Calculated properties

HISS predicts that a C vacancy near the interface of SiO2 on the polar faces of 4H-SiC (5.8 Å into the 4H-SiC from interface 2, the C face, (000-1), of 4H-SiC against SiO2, at a site bonded to 4 Si) (remark: one site in one model; a metastable level in HSE06; the same calculation in HSE06 missed its lab check) has a Fermi level above the 4H-SiC VBM at which charge states 0 and -1 have equal formation energy of 3.18 eV and a Fermi level above the 4H-SiC VBM at which charge states -1 and -2 have equal formation energy of 3.05 eV.